Calculated properties

Formula  Space group  System  Functional  Remark  ΔE_sub [eV]
TaW6Al  P4/mmm, tetragonal  Ge at the Al position, 1 in every 4 substituted  BEEF-vdW  doubtful: it includes the strain energy of another functional's geometry  0.76
Mg4Ag3In  P4/mmm, tetragonal  Tl at the In position, 1 in every 4 substituted  OFR2  doubtful: it includes the strain energy of another functional's geometry  0.23
vanadium aluminum carbide MAX phase  P63/mmc, hexagonal  Ti at the vanadium position, 1 in every 16 substituted  OFR2  doubtful: it includes the strain energy of another functional's geometry  -0.38
SrCuO2  Cmcm, orthorhombic  La at the Sr position, 1 in every 8 substituted  SevenNet-0 (machine-learned potential)  -  -1.77
Sn2Ge5  P-1, triclinic  Sb at the Ge position (site 2 of 5), 1 in every 20 substituted  optB86b-vdW  doubtful: it includes the strain energy of another functional's geometry  0.42
zinc metagermanate  Pnma, orthorhombic  Cu at the Ge position, 1 in every 8 substituted  vdW-DF2  doubtful: it includes the strain energy of another functional's geometry  3.94
Zr2TiSn2Se10  P3m1  In substituting for Sn (site 1 of 2), 1 in 6  r²SCAN+D3(BJ)  -  0.31
Mn5Si3-type Zr5Si3  P63/mcm, hexagonal  Li at the Si position, 1 in every 12 substituted  DFT (PBEsol)  -  3.60
SnSi3CGe3  Pm, monoclinic  P at the Ge position (site 3 of 6), 1 in every 12 substituted  hybrid DFT (HSE06)  -  -0.06
ZrPdSi  Pnma, orthorhombic  Ge at the Si position, 1 in every 8 substituted  hybrid DFT (HSE06)  -  0.25
MgZnGa  P-6m2, hexagonal  In at the Zn position, 1 in every 12 substituted  MS-PBEl  doubtful: it includes the strain energy of another functional's geometry  0.33
Zr2PdS4  I41/amd, tetragonal  B at the S position, 1 in every 16 substituted  PET-OMat-S (machine-learned potential)  doubtful  4.06
Cs2PdTe2  Pbam  Au substituting for Pd, 1 in 8  DFT (r2SCAN)  -  0.85
SrAgVO4  P21/m, monoclinic  Pb at the Ag position, 1 in every 4 substituted  DFT (r2SCAN)  doubtful: a missing or small moment may come from starting with too little spin, or none  -0.24
copper(I) hexafluoroantimonate  P-31c, trigonal  Zn at the Cu position, 1 in every 6 substituted  DFT (PBEsol)  -  -1.96
Co2NiAg  I4/mmm, tetragonal  Li at the Ag position, 1 in every 9 substituted  DFT (r2SCAN)  -  -0.57